Relaxed structures from a DFT study of Te on S's site in free-standing monolayer GaS

They can include metastable forms and reference structures, such as a clean host or a free molecule. Learned potentials proposed many of the starting structures, and made any amorphous part.

A slab (Ga72S71Te, charge -1, net moment 1 μB), relaxed in HSE06:
144
Lattice="21.5908 0 0 -10.7954 18.6982 0 0 0 21" pbc="T T F"
S 3.594 2.081 8.022
S 7.199 2.077 7.979
S 10.798 2.076 7.964
S 14.398 2.077 7.977
S 18.005 2.082 8.022
S -1.793 5.187 8.021
S 1.8 5.188 8.021
S 5.401 5.196 7.977
S 8.997 5.196 7.963
S 12.599 5.196 7.961
S 16.197 5.196 7.975
S -3.592 8.313 7.977
S 0.003 8.302 7.99
S 3.599 8.312 7.979
S 7.199 8.31 7.963
S 10.798 8.312 7.966
S 14.398 8.31 7.961
S -5.391 11.431 7.962
S -1.796 11.428 7.972
S 1.803 11.427 7.973
S 5.398 11.43 7.964
S 9 11.43 7.961
S 12.597 11.43 7.961
S -7.191 14.547 7.977
S -3.596 14.545 7.972
S 0.003 14.545 7.976
S 3.603 14.545 7.972
S 7.198 14.547 7.977
S 10.799 14.545 7.975
S -8.999 17.667 8.021
S -5.403 17.666 7.99
S -1.797 17.662 7.973
S 1.803 17.662 7.972
S 5.41 17.666 7.988
S 9.006 17.668 8.021
S 0.005 2.08 8.099
Ga 10.798 0.002 9.036
Ga 9.008 3.123 9.035
Ga 12.59 3.123 9.034
Ga 7.202 6.236 9.035
Ga 10.799 6.228 9.03
Ga 14.394 6.236 9.033
Ga -5.403 9.357 9.033
Ga -1.791 9.356 9.048
Ga 1.798 9.356 9.048
Ga 5.409 9.356 9.035
Ga 8.994 9.354 9.03
Ga 12.604 9.354 9.029
Ga -7.193 12.457 9.033
Ga -3.595 12.467 9.035
Ga 0.003 12.461 9.041
Ga 3.602 12.467 9.036
Ga 7.201 12.458 9.034
Ga 10.798 12.464 9.032
Ga -5.388 15.586 9.048
Ga -1.801 15.587 9.041
Ga 1.808 15.587 9.041
Ga 5.394 15.586 9.047
Ga -3.593 18.694 9.048
Ga 3.6 18.693 9.047
Ga 3.603 0.001 9.076
Ga 17.994 0.001 9.076
Ga 1.825 3.131 9.128
Ga 5.408 3.126 9.057
Ga 16.189 3.126 9.054
Ga 19.776 3.13 9.126
Ga 0.004 6.236 9.077
Ga 3.612 6.236 9.057
Ga 17.986 6.237 9.054
Ga 9.003 15.573 9.054
Ga 12.595 15.574 9.053
Ga 10.8 18.677 9.125
Ga 10.798 0.001 11.501
Ga 5.442 3.129 11.511
Ga 9.019 3.125 11.492
Ga 12.579 3.125 11.491
Ga 16.155 3.129 11.509
Ga 0.003 6.25 11.539
Ga 7.209 6.24 11.499
Ga 10.799 6.229 11.487
Ga 14.387 6.24 11.497
Ga 3.631 6.264 11.511
Ga 17.967 6.265 11.509
Ga -1.793 9.365 11.505
Ga 1.799 9.365 11.506
Ga 5.416 9.364 11.492
Ga 8.995 9.354 11.487
Ga 12.603 9.354 11.486
Ga 16.181 9.365 11.49
Ga 7.197 12.448 11.49
Ga 14.402 12.447 11.49
Ga -3.594 12.468 11.5
Ga 0.003 12.463 11.498
Ga 3.601 12.467 11.501
Ga 10.798 12.456 11.497
Ga 8.988 15.543 11.509
Ga 12.61 15.543 11.509
Ga -5.381 15.58 11.505
Ga -1.8 15.586 11.498
Ga 1.807 15.586 11.498
Ga 5.387 15.58 11.505
Ga -7.181 18.693 11.539
Ga -3.585 18.69 11.506
Ga 3.592 18.69 11.505
Ga 7.187 18.693 11.538
Ga 1.899 3.174 11.587
Ga 19.703 3.172 11.585
Ga 10.799 18.593 11.584
S 10.799 8.312 12.549
S 3.684 2.075 12.609
S 7.234 2.078 12.571
S 10.799 2.077 12.568
S 14.364 2.078 12.57
S 17.914 2.076 12.606
S 5.422 5.208 12.579
S 9.005 5.199 12.563
S 12.593 5.199 12.562
S 16.176 5.208 12.576
S -1.835 5.268 12.606
S 1.84 5.269 12.609
S -3.611 8.342 12.57
S 0.003 8.334 12.585
S 3.617 8.342 12.571
S 7.206 8.316 12.563
S 14.392 8.315 12.561
S -5.392 11.43 12.567
S -1.798 11.438 12.572
S 1.804 11.438 12.572
S 5.399 11.43 12.568
S 9 11.423 12.562
S 12.598 11.423 12.561
S -7.176 14.516 12.569
S -3.588 14.539 12.572
S 0.003 14.545 12.562
S 3.595 14.539 12.571
S 7.182 14.516 12.57
S 10.799 14.521 12.575
S -8.95 17.591 12.606
S 8.956 17.592 12.605
S -5.376 17.65 12.585
S -1.787 17.658 12.572
S 1.794 17.658 12.572
S 5.383 17.651 12.584
Te 0.003 2.079 13.039
